Relaxed structures from a DFT study of one Se atom on free-standing monolayer h-BN with a four-atom hole (one N and its three neighbours)

They can include metastable forms, forms that only their symmetry keeps from distorting, and reference structures, such as a clean host or a free molecule. Many lattices were held, and may come from another functional. Learned potentials proposed many of the starting structures, and made any amorphous part.

A sheet (33 B, 35 N and 1 Se atoms), relaxed in r2SCAN+rVV10:
69
Lattice="14.9898 0 0 -7.4949 12.9816 0 0 0 14" pbc="T T F"
N 4.891 12.951 6.727
N 1.242 2.225 6.776
N 9.965 0.001 6.883
B 6.223 0.718 6.93
B 8.716 0.727 6.903
B 11.211 0.747 6.891
N 3.744 2.154 6.936
N 6.231 2.163 6.944
N 8.718 2.168 6.939
B 2.495 2.855 6.891
N 1.237 10.81 6.927
B -0.007 11.536 6.923
B 2.468 11.542 6.912
N -2.508 12.974 6.949
N -0.016 12.978 6.907
B 3.694 0.702 6.97
N 11.202 2.172 6.991
B -0.009 2.8 7.009
B 4.977 2.876 6.952
B 7.469 2.887 6.962
B 9.959 2.892 6.992
N -0.019 4.293 7.046
N 2.489 4.319 6.952
N 4.984 4.327 6.974
N 7.476 4.333 7.007
N 9.967 4.332 7.049
B 1.236 5.017 7.005
B 3.733 5.04 6.98
B 6.226 5.049 7.012
B 8.721 5.052 7.043
N 1.237 6.47 7.018
N 3.738 6.491 7.015
B -0.008 7.193 7.023
B 2.483 7.197 7.01
B 4.982 7.214 7.045
N -2.495 8.636 7.022
N -0.004 8.638 6.993
N 2.487 8.646 6.996
B -3.734 9.366 7.029
B -1.248 9.364 6.987
B 1.237 9.366 6.97
B 3.727 9.372 7.007
N -3.704 10.795 7.002
N -1.239 10.804 6.951
N 3.713 10.816 6.962
B -2.478 11.538 6.964
B -4.905 11.576 7.029
B 4.944 11.556 6.971
N -5.005 12.955 7.025
B 12.45 2.87 7.099
N 12.467 4.322 7.103
B -1.26 5.022 7.076
B 11.221 5.044 7.079
N -1.256 6.469 7.052
N 6.233 6.5 7.054
N 8.727 6.5 7.072
N 11.229 6.487 7.071
B -2.501 7.195 7.051
B 7.48 7.215 7.083
B 9.984 7.21 7.069
N 4.988 8.668 7.061
N 7.484 8.674 7.119
N 9.989 8.654 7.061
B 6.236 9.385 7.112
B 8.742 9.365 7.091
N -6.159 10.809 7.09
N 6.185 10.842 7.13
Se 7.562 12.044 7.23
N 13.696 2.229 7.273

A sheet (33 B, 35 N and 1 Se atoms, net moment 2 μB), relaxed in r2SCAN+rVV10:
69
Lattice="14.9898 0 0 -7.4949 12.9816 0 0 0 14" pbc="T T F"
N 4.908 0.033 5.611
N 7.478 0.012 5.616
N 10.047 0.032 5.618
N 2.26 0.312 5.601
N 12.695 0.308 5.613
B 6.204 0.729 5.616
B 8.752 0.728 5.622
B 3.662 0.786 5.61
B 11.297 0.783 5.623
N 1.38 1.836 5.597
N 13.576 1.832 5.616
N 3.765 2.195 5.61
N 6.232 2.171 5.619
N 8.724 2.171 5.631
N 11.191 2.194 5.633
B -0.02 2.407 5.61
B 2.49 2.808 5.603
B 12.466 2.806 5.625
B 4.999 2.907 5.614
B 7.478 2.892 5.626
B 9.957 2.906 5.634
N -0.017 4.071 5.607
N 2.464 4.265 5.602
N 4.978 4.343 5.612
N 7.478 4.338 5.626
N 9.977 4.342 5.633
N 12.491 4.264 5.622
B -1.232 4.934 5.613
B 1.196 4.935 5.604
B 3.714 5.039 5.606
B 11.241 5.038 5.626
B 6.226 5.061 5.618
B 8.73 5.06 5.629
N -1.257 6.439 5.609
N 1.222 6.439 5.604
N 3.73 6.5 5.605
N 6.224 6.5 5.616
N 8.731 6.5 5.625
N 11.224 6.5 5.621
B -2.517 7.221 5.613
B -0.018 7.194 5.605
B 2.481 7.222 5.604
B 4.988 7.246 5.609
B 7.477 7.199 5.621
B 9.967 7.245 5.622
N 7.477 8.624 5.619
N -2.566 8.704 5.607
N -0.018 8.665 5.604
N 2.529 8.704 5.604
N 5.032 8.715 5.607
N 9.921 8.715 5.618
B -1.292 9.4 5.606
B 1.256 9.4 5.605
B 6.307 9.421 5.607
B 8.646 9.418 5.618
B -3.854 9.478 5.61
B 3.818 9.478 5.605
N -1.326 10.852 5.606
N 1.289 10.851 5.608
N 6.59 10.868 5.596
N 8.356 10.869 5.605
N -3.995 10.962 5.6
N 3.958 10.961 5.607
B -2.639 11.582 5.607
B -0.018 11.551 5.61
B 2.604 11.581 5.611
B -5.423 11.788 5.609
B 5.396 11.795 5.61
Se -6.391 12.284 8.404

A sheet (33 B, 35 N and 1 Se atoms, net moment 2 μB), relaxed in r2SCAN+rVV10:
69
Lattice="14.9898 0 0 -7.4949 12.9816 0 0 0 14" pbc="T T F"
N 1.29 2.227 6.714
Se 7.43 12.04 6.739
B -0.001 2.801 6.94
B 2.529 2.872 6.939
N 0.005 4.297 6.948
N 2.509 4.325 6.928
B 1.246 5.026 6.939
B 7.496 7.22 6.938
N 7.493 8.679 6.889
B 6.234 9.371 6.912
B 8.742 9.387 6.905
N -6.193 10.844 6.885
N 6.149 10.817 6.903
N 5.007 4.338 7.008
N 7.499 4.339 7.046
N 12.486 4.323 7.028
B -1.249 5.021 6.985
B 3.755 5.048 6.961
B 11.241 5.045 7.025
B 6.253 5.058 7.005
B 8.748 5.055 7.023
N -3.751 6.495 6.999
N -1.25 6.475 6.992
N 1.243 6.474 6.968
N 3.747 6.492 6.958
N 6.248 6.505 6.958
N 8.743 6.505 6.97
B -2.496 7.202 7.007
B -0.005 7.197 6.999
B 2.488 7.201 6.974
B 4.992 7.215 6.955
B 9.994 7.219 6.975
N -0.008 8.643 7.043
N 2.483 8.643 7.005
N -5.001 8.672 6.963
N -2.5 8.65 7.034
N 4.987 8.661 6.952
B -3.74 9.377 7.022
B 1.236 9.37 7.049
B 3.722 9.373 6.99
N 3.695 10.805 7.019
B 4.9 11.583 6.99
N 4.988 12.966 7.023
B 8.751 0.723 7.129
B 11.277 0.711 7.069
N -1.264 2.222 7.056
N 3.773 2.176 7.077
N 6.256 2.173 7.133
N 8.741 2.168 7.114
N 11.225 2.161 7.085
B 5.015 2.897 7.077
B 7.503 2.892 7.1
B 9.993 2.883 7.085
B 12.474 2.858 7.064
N 9.99 4.333 7.051
B -1.25 9.371 7.069
N -3.725 10.821 7.074
N -1.249 10.814 7.124
N 1.228 10.81 7.095
B -2.482 11.547 7.138
B -0.006 11.54 7.132
B 2.466 11.544 7.076
B -4.954 11.566 7.055
N 2.493 12.979 7.1
N 5.008 0.005 7.177
N 7.496 0.001 7.157
B 3.757 0.747 7.161
B 6.257 0.731 7.164
N -4.921 12.96 7.286
